First-principles data

CuGa3As2Te2 in P-4m2, #115, antisite Ga on the Cu sublattice by HSE06 hybrid DFT (remark: further charges may be stable) -> charge-state transition level (2+/1+) referenced to the VBM 0.90 eV, charge-state transition level (2+/1+) under the CBM 0.03 eV, charge-state transition level (1+/0) referenced to the VBM 0.93 eV, charge-state transition level (1+/0) under the CBM 0.00 eV
CuZn3InS5 in P1, Al on Zn's site, site 1a at 0.0 0.2 0.4 by DD-RSH-CAM -> charge-state transition level (1+/0) referenced to the VBM 2.86 eV, charge-state transition level (1+/0) under the CBM 0.03 eV
orthorhombic GeS2 in Fdd2, (111) surface, ending in S over S and 2 S, from the bulk band edges by HSE06 hybrid DFT -> E_vac − E_CBM 3.43 eV
Cu2MgSnTe4 in I-42m, #121, Zn atom occupying a Cu lattice site, in the growth that favours it most by r²SCAN+rVV10 with HSE06 band edges -> formation energy E_f of the defect with charge +1 for a Fermi level at the top of the valence band -0.07 eV, formation energy E_f of the defect with charge 0 for a Fermi level at the top of the valence band 0.83 eV
Ge8Se7S in P-1, (001) surface, ending in 4 Ge over Se3S by r²SCAN+rVV10 -> E_cleav 31.9 meV Å⁻², scalar surface stress ½ Tr f (positive if tensile) 0.0 N/m
Pt2PdAl in Fmmm, #69, (111) face, terminated by Pt over PtAl by r2SCAN meta-GGA -> surface energy σ 1.76 J m-2
tavorite-type iron(III) sulfate fluoride in C2/c, #15, (10-1) face, terminated by O over FeSO2F, from the bulk band edges by r²SCAN+U -> E_vac − E_CBM 6.20 eV
Zn2SnGeN4 in I-4, #82, (110) face, terminated by N over ZnSn, from the bulk band edges by r2SCAN meta-GGA -> E_vac − E_CBM 4.59 eV
beta-Si3N4 in P63/m, C on N's site next to Mg on Si's site by HSE06 hybrid DFT (remark: C_N–Mg_Si can rearrange into a lower defect) -> charge-state transition level (1-/2-) referenced to the VBM 2.72 eV, charge-state transition level (1-/2-) under the CBM 3.06 eV, charge-state transition level (2-/3-) referenced to the VBM 3.40 eV, charge-state transition level (2-/3-) under the CBM 2.38 eV
rhombohedral barium bismuth oxide, (0001) face, terminated by a half-occupied layer of Bi over BaO3, from the bulk band edges by HSE06 hybrid DFT -> E_vac − E_CBM 2.92 eV
La3ZnGaSe7 in P6_3, #173, Mg atom occupying a Ga lattice site, in the growth that favours it most by r²SCAN+rVV10 with HSE06 band edges (remark: further charges may be stable) -> formation energy for EF in the middle of the band gap 0.70 eV
As0.125Ga1.875O3 in C2/m, #12, randomly substituted solid solution by HSE06 hybrid DFT -> computed electronic band gap Eg with SOC included 2.73 eV